DFT results

[harmonic transition-state theory on RPBE//rev-vdW-DF2] reaction Cu(Me-amd)* → Cu(CH3NC(CH3)NCH2)* + H* on Al-terminated θ-CuAl2(001) precovered with 6.2 C2H5 per nm², 1.46 nm² cell, Me-amd: N,N'-dimethylacetamidinate (remark: the surface itself rearranges; the layer rearranges into a higher form than its reference, and a lower one may exist; the layer has a lower arrangement that the search missed; may be too fast, as any rise to the separated fragments isn't counted; the reactant is unbound in this method, so this means little): log10 of the forward rate constant in s⁻¹ (200 °C) = -3.4, log10 of the forward rate constant in s⁻¹ (300 °C) = -0.6, log10 of the forward rate constant in s⁻¹ (400 °C) = 1.4
[harmonic transition-state theory on r2SCAN+rVV10//rev-vdW-DF2] cyclo[CCHCHCHCHCH]_ads → cyclo[CCCHCHCHCH]_ads + H_ads at the rhodium (100) surface (remark: the same calculation in rev-vdW-DF2 missed its lab check on barriers): log10 of the forward rate constant in s⁻¹ (200 °C) = 8.9, log10 of the forward rate constant in s⁻¹ (300 °C) = 9.7, log10 of the forward rate constant in s⁻¹ (400 °C) = 10.3, log10 of the backward rate constant in s⁻¹ (300 °C, per site at unit coverages) = 7.7
[harmonic transition-state theory on r2SCAN+rVV10//rev-vdW-DF2] surface reaction CH3CH(CH3)OH_ads → CH3CH(CH2)OH_ads + H_ads on Mo(110) with 1.7 × 10¹⁴ cm⁻² of preadsorbed C6H6, 1.75 nm² cell (remark: the same calculation in rev-vdW-DF2 missed its lab check on clean surfaces' barriers; may be too fast, as any rise to the separated fragments isn't counted): log10 of the forward rate constant in s⁻¹ (200 °C) = 3.2, log10 of the forward rate constant in s⁻¹ (300 °C) = 4.8, log10 of the forward rate constant in s⁻¹ (400 °C) = 6.0
[harmonic transition-state theory on RPBE//rev-vdW-DF2] the reaction AlH(N(CH3)2)2* → AlH(N(CH3)2)* + N(CH3)2* on Al/Ru-terminated RuAl(110): log10 of the forward rate constant in s⁻¹ (200 °C) = 10.0, log10 of the forward rate constant in s⁻¹ (300 °C) = 10.8, log10 of the forward rate constant in s⁻¹ (400 °C) = 11.3, log10 of the backward rate constant in s⁻¹ (300 °C, per site at unit coverages) = 8.9, log10 of the reaction probability per collision from the gas (300 °C) = 0.0
[harmonic transition-state theory on RPBE//rev-vdW-DF2] reaction Ni(dmap)2* → Ni(CH3N(CH3)CHCH(CH3)O)(dmap)* + H* on Ni/Si-terminated NiSi(111) precovered with 2.6 N(CH3)2 per nm², 1.54 nm² cell, dmap: 1-dimethylamino-2-propoxide (remark: the layer rearranges into a higher form than its reference, and a lower one may exist; may be too fast, as any rise to the separated fragments isn't counted; the reactant is unbound in this method, so this means little): log10 of the forward rate constant in s⁻¹ (200 °C) = -11.2, log10 of the forward rate constant in s⁻¹ (300 °C) = -7.0, log10 of the forward rate constant in s⁻¹ (400 °C) = -4.0
[harmonic transition-state theory on RPBE//rev-vdW-DF2] formation of adsorbed 1,5-cyclooctadiene and H* from cyclo[CH2CH2CH2CHCH2CH2CHCH]* on Ir(100), cod: 1,5-cyclooctadiene: log10 of the forward rate constant in s⁻¹ (200 °C) = 8.8, log10 of the forward rate constant in s⁻¹ (300 °C) = 9.6, log10 of the forward rate constant in s⁻¹ (400 °C) = 10.2, log10 of the backward rate constant in s⁻¹ (300 °C, per site at unit coverages) = 4.4
[harmonic transition-state theory on RPBE//rev-vdW-DF2] surface reaction H2O_ads → OH_ads + H_ads on Ru(10-15) with 5.9 × 10¹⁴ cm⁻² of preadsorbed C2H5, 1.35 nm² cell (remark: the layer has a lower arrangement that the search missed; the search may have missed a lower arrangement of the layer; the reactant is unbound in this method, so this means little): log10 of the forward rate constant in s⁻¹ (200 °C) = 2.6, log10 of the forward rate constant in s⁻¹ (300 °C) = 4.2, log10 of the forward rate constant in s⁻¹ (400 °C) = 5.3
[harmonic transition-state theory on rev-vdW-DF2] formation of NiCl2* and CH3N(CH3)CH2CHN(CH3)CH3* from Ni(CH3N(CH3)CH2CHN(CH3)CH3)Cl2* on NiAl(110) terminated by both Al and Ni atoms (remark: this method missed its lab check on barriers): log10 of the forward rate constant in s⁻¹ (200 °C) = 10.6, log10 of the forward rate constant in s⁻¹ (300 °C) = 11.2, log10 of the forward rate constant in s⁻¹ (400 °C) = 11.6, log10 of the backward rate constant in s⁻¹ (300 °C, per site at unit coverages) = 9.9
[harmonic transition-state theory on RPBE//rev-vdW-DF2] conversion of NH3* and O* to NH2* and OH* on the Si-terminated (210) facet of HfSi (unit cell with b < c < a): log10 of the forward rate constant in s⁻¹ (200 °C, per site at unit coverages) = -1.9, log10 of the forward rate constant in s⁻¹ (300 °C, per site at unit coverages) = 0.5, log10 of the forward rate constant in s⁻¹ (400 °C, per site at unit coverages) = 2.2, log10 of the backward rate constant in s⁻¹ (300 °C, per site at unit coverages) = 8.0
[harmonic transition-state theory on RPBE//rev-vdW-DF2] reaction Zr(N(CH3)2)3* → Zr(N(CH3)2)2* + N(CH3)2* on Al-terminated D023-ZrAl3(110): log10 of the forward rate constant in s⁻¹ (200 °C) = 2.6, log10 of the forward rate constant in s⁻¹ (300 °C) = 4.3, log10 of the forward rate constant in s⁻¹ (400 °C) = 5.6, log10 of the backward rate constant in s⁻¹ (300 °C, per site at unit coverages) = -0.6
[harmonic transition-state theory on RPBE//rev-vdW-DF2] the reaction Ti(CH3CH(CH3)O)4* → Ti(CH3CH(CH3)O)3* + CH3CH(CH3)O* on Si-terminated C54-TiSi2(111) precovered with 8.8 Si per nm², 1.82 nm² cell (remark: the search may have missed a lower arrangement of the layer; the path may rise further; only an estimate, as no saddle converged; may be too fast, as any rise to the separated fragments isn't counted; the reactant is unbound in this method, so this means little): log10 of the forward rate constant in s⁻¹ (200 °C) = 10.1, log10 of the forward rate constant in s⁻¹ (300 °C) = 10.5, log10 of the forward rate constant in s⁻¹ (400 °C) = 10.8
[harmonic transition-state theory on rev-vdW-DF2] reaction AlH(N(CH3)3)* → AlH* + N(CH3)3* on Al/Cu-terminated η2-CuAl(001) (axes b < c < a) (remark: this method missed its lab check on barriers): log10 of the forward rate constant in s⁻¹ (200 °C) = 6.4, log10 of the forward rate constant in s⁻¹ (300 °C) = 7.6, log10 of the forward rate constant in s⁻¹ (400 °C) = 8.5, log10 of the backward rate constant in s⁻¹ (300 °C, per site at unit coverages) = 6.4